Computed values

Task: estimate the r2SCAN, Reuss's bound at 300 K result for Cr4GeS8 (F-43m, no. 216).
Answer: Reuss bulk modulus at 300 K by r2SCAN 60.8 GPa

Q: What does r²SCAN give for a (101)-oriented surface of copper metavanadate (CuV2O6) (P-1, no. 2)?
A: The ionization energy is 7.4 eV.

Task: estimate the r2SCAN+rVV10 result for HgBiAs (P3m1).
Answer: ratio of the second-greatest to the greatest of the three principal plasma energies 0.85, share of sunlight that a flat surface absorbs 34 %, transmittance of daylight through a film 10 nm thick 10 %, plasmonic quality −ε1/ε2 at 633 nm 0.21, reflectance at 633 nm 72 % and contrast of the reflectance between polarisations at 633 nm 5 points

Task: estimate the r2SCAN+U result for LaCr3(BO3)4 (R32).
Answer: computed least direct gap 3.11 eV

Q: What does r2SCAN with the gap of HSE06, with independent particles give for CrRb2O3 (C2/c, no. 15)?
A: The film's extinction coefficient k at 365 nm is 0.01 and the film's refractive index n at 365 nm is 1.96.

Task: estimate the HSE06 result for RuCuO4 (Cmmm, no. 65).
Answer: computed least direct gap 1.47 eV, density 6.13 g/cm³ and energy above competing phases 175 meV/atom

Q: What does r²SCAN give for Ru3Ge7 (Im-3m, no. 229)?
A: The formation energy is -0.2 eV per atom.

Task: estimate the r2SCAN, with independent particles result for HfNbFe4 (F-43m).
Answer: film's extinction coefficient k at 248 nm 2.62 and film's refractive index n at 248 nm 1.80

Task: estimate the G0W0 from r2SCAN, with spin-orbit coupling where it matters, averaged at 300 K, over all directions result for HgAg2GeTe2Se2 (C2, no. 5) (start: r²SCAN, carriers: holes).
Answer: mean hole mass by G0W0 0.507 mₑ

Task: estimate the r²SCAN result for ScBiS3 (R3c, no. 161).
Answer: magnetic moment 0.0 μB per atom

Task: estimate the GGA-PBEsol result for Nb4SiTe4 (Pbam, no. 55).
Answer: shear modulus 16 GPa and Young's modulus 40 GPa

Q: What does r²SCAN give for InCoHf2 (C2/m, no. 12)?
A: The width of the hyperbolic range of photon energy is 0.00 eV, the chroma C* is 3, the lightness L* is 76, the redness a* is 2, the yellowness b* is 3 and the least plasma energy over polarisations is 2.06 eV.